Calculated properties

Formula	Symmetry	System	Functional	Remark	Result
HfO2:(Al,Nb) in the polar Pca2₁ phase, on 6.25% and 6.25% of cation sites respectively	-	film constrained in plane to the (001) net of the polar phase, biaxially strained by -2%, own lowest-energy orientation, alloy modeled by one Hf28Al2Nb2O64 SQS	HSE06 on r2SCAN+rVV10 geometries	not checked against measurements	calculated Eg (counting any defect levels) 4.7 eV
gaseous CaBr	-	name: calcium monobromide	binary-encounter-Bethe (BEB) theory on G0W0 levels//ωB97X-D3(BJ)	not checked against measurements	total electron-impact ionization cross section Q_ion(8 eV) 0.905 Å²; total electron-impact ionization cross section Q_ion(10 eV) 1.77 Å²; total electron-impact ionization cross section Q_ion(12 eV) 3.33 Å²; total electron-impact ionization cross section Q_ion(15 eV) 5.34 Å²; total electron-impact ionization cross section Q_ion(20 eV) 7.45 Å²; total electron-impact ionization cross section Q_ion(30 eV) 9.31 Å²
rhodium silicide	Pnma	carbon in an interstitial position (C_i), minimum-energy position, for CH4 decomposing to dissolved C and free H2	r2SCAN+rVV10 on rescaled r2SCAN geometries	not checked against measurements	dissolution energy neglecting zero-point vibrations 4.50 eV; energy of dissolution (r2SCAN ZPVE included) 3.94 eV
amorphous Ga-Zn-O with Ga:Zn = 1:1	-	O atom (bonded to 2 Ga and 1 Zn at 1.79 to 2.11 Å), defect-free, melt-quenched sample 5	r2SCAN meta-GGA	such values missed their lab check; a learned potential made the glass	nuclear quadrupole coupling constant C_Q of ¹⁷O 5.69 MHz; η (EFG) 0.19
amorphous In-Zn-O with In:Zn = 2:1	-	In atom (neighbours O at 2.01, 2.04, 2.08, 2.22 and 2.34 Å; nearest metal In at 3.23 Å; 3.64 Å from the defect) at an O vacancy (charge +2; the missing O was bonded to 4 In and 1 Zn; nearest metals Zn at 2.3 Å, In at 2.4 Å, In at 2.4 Å, In at 2.5 Å and In at 2.8 Å)	LAK ΔSCF on r2SCAN geometries	not checked against measurements; a learned potential made the glass; includes a lasting rearrangement of the glass; without the cell's charged background, about 0.2 eV higher per unit of positive charge	In 3d core-level binding energy shift relative to the In average in the defect-free film -0.16 eV
TiAlN2	I41/amd	B trapped at a vacancy of N, B next to 3 Ti and 3 Al	PBEsol on rescaled r2SCAN geometries	not checked against measurements	interstitial B–vacancy binding energy without zero-point correction (positive = attractive) 5.07 eV; B–vacancy binding energy (relative to interstitial B, positive for attraction, with r2SCAN ZPE correction) 5.08 eV
the reaction Ta(CH3OH)(CH3O)2N* → Ta(CH3O)2N* + CH3OH* on N-terminated ε-TaN(10-11)	-	-	optB88-vdW//rev-vdW-DF2	the same calculation in rev-vdW-DF2 missed its lab check; the barrier may be too low, as DFT didn't follow the whole path	forward activation barrier from the adsorbed reactant 0.29 eV
the reaction SiH3Cl* → SiH2Cl* + H* on Si-terminated PtSi(011) (axes b < a < c) precovered with 17.7 Pt per nm²	-	1.58 nm² cell	harmonic transition-state theory on RPBE//rev-vdW-DF2	an adsorbed state may be short-lived; the path may rise further; only an estimate, as no saddle converged; further bonds break past the saddle	lg(k_rev/s⁻¹) at 300 °C, site-normalised, unit coverages 1.3
a 5-atom Zn cluster on Ru(0001), with a full layer of H in fcc hollows	-	unreacted with the surface	r2SCAN+rVV10	this method missed its lab check; a larger cell may hold a lower, longer shape	E_upright/heaped − E_flat 0.26 eV
aqueous cleavage of the Ti-N bond of Ti(NH2)3-NHTi(NH2)3 (a cluster model of a nitrogen-rich nitride of Ti) by H2O2 (keeping its O-O bond)	-	1 M etchant, 3 more waters treated explicitly, bond from the metal to the incoming group forms first	PBE0-D3(BJ)/SMD//B3LYP-D4	this method missed its lab check; includes the metal's uptake of water; the metal may hold too few waters; forms with a further bridge, which can be much lower, were left out	ΔG(TS4) vs. separated reactants (Ti–N cleavage, 25 °C) -419.9 kJ mol⁻¹
tetragonal P42/nmc HfO2 with Sc substituting 6.25% of the cation sites and H substituting 3.12% of the anion sites	-	zero pressure, one Hf30Sc2O62H2 SQS	r2SCAN+rVV10	-	crystal density 10.155 g/cc
interstitial Co in amorphous HfAl2O5	-	q = +2, midgap Fermi level, mean over the most stable site in each supercell	PBEsol on r2SCAN geometries	not checked against measurements; a learned potential made the glass	incorporation energy with respect to bulk Co 1.50 eV; insertion energy relative to an isolated Co atom -4.32 eV
a shorted capacitor of tetragonal (P4mm) PbZr0.5Ti0.5O3 (001) between Pd(001) electrodes	-	17 cation planes thick, ending in (Zr,Ti)O2, ordered alloy, fcc Pd strained to fit the film, abrupt single-domain model, at the interface that the polarization points away from	r2SCAN+rVV10	not checked against measurements	interfacial separation (outermost film cations to first electrode plane) 2.38 Å; rumpling of the electrode's first atomic plane 0.00 Å; electrode Bader charge (half nearest the interface) 1.52 e/nm²; average atoms-in-molecules (AIM) charge q(O) of the film's outermost oxygen -1.16 e; furthest extent of the film's oxygen beyond its last cation layer towards the electrode 0.30 Å
gas-phase ligand metathesis Ta(N(CH3)2)5 + SiH2Cl2 ⟶ Ta(N(CH3)2)4Cl + SiH2ClN(CH3)2	-	-	PW6B95-D3(BJ)//ωB97X-D3(BJ)	not checked against measurements	298 K reaction enthalpy -71.9 kJ mol⁻¹
gallium nitride	-	nitrogen–hydrogen complex (N_i–H_i), net spin moment: 0 μB for charge +2, 1 μB for charge +1	HSE06 hybrid DFT	the pair isn't bound at some charges	generalised configuration coordinate offset ΔQ between the +2 and +1 charge states 2.53 amu^½ Å; ΔR_max between charge states +2 and +1 0.22 Å
acid hydrolysis of the Mo–O bond in the MoO3 cluster model MoO2(OH)-OMoO2OH by aqueous H3O⁺	-	no explicit water beyond the model, etchant concentration 1 mol·L⁻¹, hydrolysis mechanism	ωB97M-V/SMD//B3LYP-D4	this method missed its lab check; rough, as its top isn't a saddle; the metal has fewer neighbors than in many solids, so may react far more easily than its film; the metal may hold too few waters; with so few waters the barrier may be far off; ωB97M-V's barriers on metals are below measured ones; forms with a further bridge, which can be much lower, were left out	Gibbs free energy of activation ΔG‡ at 25 °C for the greatest climb from the reactants or any previously reached minimum 43.8 kJ mol⁻¹; lg(k/s⁻¹) per bond from Eyring theory at 25 °C and c(etchant) = 1 mol/L 5.1